Calculations on interstitial F in amorphous In-Ga-Zn-O with an In:Ga:Zn atomic ratio of 1:4:1 (mean over 4 sites with 1 In + 1 Ga around the defect's anion) with HSE06 (remark: a learned potential made the glass; not checked against measurements; a lower hop is often missed; one hop doesn't show how mobile it is) yield a lowest single-jump migration energy of F (charge -1) of 1.09 eV.
Calculations on interstitial H in amorphous In-Sn-Zn-O with an In:Sn:Zn atomic ratio of 1:1:1 (mean over sites) with HSE06 (relaxed in HSE06) (remark: a learned potential made the glass; not checked against measurements; in r2SCAN it would probably ionise first at some sites; a larger cell would probably lower r2SCAN's barrier at some sites) yield a lowest barrier for a single H hop between metal atoms, charge state -1 of 1.00 eV.
With HSE06, we obtain for interstitial H in amorphous In-W-Zn-O with an In:W:Zn atomic ratio of 3:1:2 (mean over sites) (remark: a learned potential made the glass; not checked against measurements) a lowest one-hop O–O proton transfer barrier, q = +1 of 0.73 eV and a lowest single-hop barrier from metal-bound H to hydroxyl, charge state -1 of 0.98 eV.
Calculations on interstitial H in amorphous In-W oxide (In:W = 5:1) (mean over sites) with HSE06 (relaxed in HSE06) (remark: a learned potential made the glass; not checked against measurements; in r2SCAN it would probably ionise first at some sites) yield a lowest single-hop barrier from metal-bound H to hydroxyl, charge state -1 of 1.00 eV and a lowest barrier for a single H hop between metal atoms, charge state -1 of 0.66 eV.